Task: estimate the r2SCAN+rVV10 result for Hf2CaSrO6 [P21/m].
Answer: compression modulus 172 GPa